Computed values

BaGa4O7 (space group C2/c) by hybrid DFT (HSE06) => magnetic moment per atom 0.00 μ_B/atom
Sb2TeSe2 (space group R-3m) by strained cells' levels (r²SCAN, without spin-orbit coupling) => hole deformation potential 5.0 eV
SrLa5Bi6 (space group C2/m), (10-1) surface by r²SCAN+rVV10 => work function 4.33 eV
Nb2PdAl3 (11-20) (space group P63/mmc) by DFT (r2SCAN) => work function 4.42 eV
TlPt2S3 (space group P-3m1), temperature: 300 by HSE06+D3 => lattice thermal cond. κ_latt ∥ c (T = 300 K, HSE06, Boltzmann eq.) 0.98 W/m-K
Tl2ZnSnTe4 (space group I-42m), (110) surface by r²SCAN+rVV10 => VBM depth below vacuum 4.53 eV
LiGaCl4 (space group P21/c) by hybrid DFT (HSE06) => calculated minimum direct energy gap 6.06 eV
Ni3Sn2 (space group Pnma), (201) surface, no spin by DFT (r2SCAN) => γ_surf 1.46 J/m²